Calculated properties

orthorhombic Mg2SnO4 (No. 36) / PBEsol-1/2 / PBEsol-1/2 band gap indirectness (E_dir − Eg): 0.10 eV